Calculated properties

| crystal | symmetry | case | theory | WF [eV] |
|---|---|---|---|---|
| V₃Sn | Pm3̄n | (110) surface plane, outermost layer 2 Sn, subsurface 2 V | r2SCAN | 4.67 |
| BaAg₂BiP | P4/nmm | (112) surface plane, outermost layer P, subsurface Ag | r2SCAN+rVV10 | 3.83 |
| LaNiGe₂ | Cmcm | (131) surface plane, outermost layer Ni, subsurface Ge | r2SCAN | 3.65 |
| La2RhAl4Ge2 | I4/mmm | (101) surface, ending in Al over Ge | r2SCAN | 3.62 |
| ScAuAl | P6̄2c | (112̄2) surface plane, outermost layer half a layer of Au, subsurface Au and Sc | r2SCAN | 3.75 |
| FeAlSi2 | Cmcm | (111) surface, ending in Si over Al | r2SCAN | 4.42 |
| ScRh₂Si₂ | I4/mmm | (101) surface plane, outermost layer Rh, subsurface Si | r2SCAN | 4.76 |
| Sc₆Al₂O | Fm3̄m | (100) surface plane, outermost layer Sc₂Al₂, subsurface Sc₄O | r2SCAN | 3.19 |